CH3CCHCCH2 adsorbed on Sc/Si-terminated ScSi(010) (axes c < a < b) by r²SCAN+rVV10//rev-vdW-DF2 (remark: the same calculation in rev-vdW-DF2 missed its lab check) => E_form using CH₄ gas and H₂ gas as references 5.44 eV
dissociation of adsorbed CH₃NC(CH₂)NCH₂ into adsorbed CH₃NC(CH₂)NCH and H on Ru(10-11) by harmonic transition-state theory on r²SCAN+rVV10//rev-vdW-DF2 (remark: the same calculation in rev-vdW-DF2 missed its lab check on barriers) => log10 kf(200 °C) in s⁻¹ 10.1, log10 kf(300 °C) in s⁻¹ 10.6, log10 kf(400 °C) in s⁻¹ 11.0, log10 of the site-normalized backward rate constant in s⁻¹ at unit coverages, 300 °C 5.7
a-MoO₃ with 4.1 OH/nm² (Mo native oxide model), bis(acetylacetonato)dioxomolybdenum adsorbed, surface cell area 1.46 nm² by transition-state theory on r²SCAN+rVV10 (remark: not checked against measurements; one patch of a glass that a learned potential made) => activation energy for molecular desorption from the Arrhenius equation at 250 °C 1.67 eV, log10 of the pre-exponential factor for molecular desorption in s⁻¹ at 250 °C 19.2, log10(k_des/s⁻¹) for molecular desorption at 150 °C -0.7, log10(k_des/s⁻¹) for molecular desorption at 250 °C 3.1, log10(k_des/s⁻¹) for molecular desorption at 350 °C 5.7, log10(k_des/s⁻¹) for molecular desorption at 450 °C 7.5
amorphous Si₃N₄ film surface with NH₂ and NH site densities of 4.3 and 4.3 nm⁻², respectively, reaction [C4H8O]* + Ru(tmm)(CO)3 → [C4H8O]Ru(tmm)(CO)2* + CO (Ru(tmm)(CO)3 = tricarbonyl(trimethylenemethane)ruthenium) at a full inhibitor layer of butanal (bound by butanal → C4H8O*; 0.9 per nm²), 1.16 nm² surface unit cell, gas-phase pressure of 10 Pa by transition-state theory on ωB97M-V//r²SCAN+rVV10 (remark: not checked against measurements; a spectator ligand has slipped on or left its metal; its edge-sharing tetrahedra may be unusually reactive; one patch of a glass that a learned potential made; the slab has a lower form; with estimated vibrations) => log10 of the net rate per site in s⁻¹ at 150 °C, for this reaction in the absence of competing ones -26.0, log10 of the net rate per site in s⁻¹ at 250 °C, for this reaction in the absence of competing ones -21.1, log10 of the net rate per site in s⁻¹ at 350 °C, for this reaction in the absence of competing ones -17.7
a-InGaZnO (In:Ga:Zn = 5:1:3), O atom (neighbours Zn at 1.86 Å (which has 3 O), Zn at 2.03 Å (5 O), In at 2.18 Å (6 O), In at 2.22 Å (6 O); 3.01 Å from the defect) at an O vacancy holding one H (charge +1; as H on metal; the missing O was bonded to 1 Ga and 2 Zn; nearest metals Ga at 1.9 Å, Zn at 2.0 Å, Zn at 2.3 Å, In at 3.0 Å and Ga at 3.4 Å) by HSE06 on r²SCAN geometries (remark: such values missed their lab check; a learned potential made the glass; the sign means little, as η is near 1) => C_Q(¹⁷O) 2.97 MHz, quadrupolar asymmetry parameter ηQ 0.89
HexSH adsorbed on bare W(110), undissociated, 0.88 molecules/nm² by r²SCAN+rVV10 (remark: this method missed its lab check; at best metastable, as a reacted form is lower in r2SCAN+rVV10) => energy of adsorption, negative when adsorption is favorable -2.35 eV
O-vacancy defect near the interface of an amorphous HfO₂ film on amorphous InGaZnO₄, site in the amorphous HfO₂ film, 0.0 Å off interface 1, bonds to 2 hafnium, 1 indium and 1 zinc by hybrid DFT (HSE06) (remark: one site in one model; one charge is only metastable; includes a wider rearrangement of the stack; not converged with the cell's size; a lower structure may be missing; this method missed its lab check; includes rebonding) => mass-weighted atomic displacement on charge capture or emission, ΔQ (+2/0) 25.4 amu^½ Å
beta-Ga2O3 (C2/m), In on Ga's site next to a vacancy of O, charge 0, on the O site with 3 Ga at 1.84 to 1.94 Å and the Ga site with 4 O at 1.84 to 1.87 Å, atom: Ga with 3 O at 1.86 to 1.91 Å and 1 In at 2.56 Å, 1.7 Å from the defect by PBEsol ΔSCF on r²SCAN geometries (remark: such values missed their lab check, which had only other elements) => Ga 2p core-level shift relative to the same site in the perfect crystal -0.30 eV, Ga 2p core-level binding energy shift relative to the average over Ga sites in the perfect crystal -0.23 eV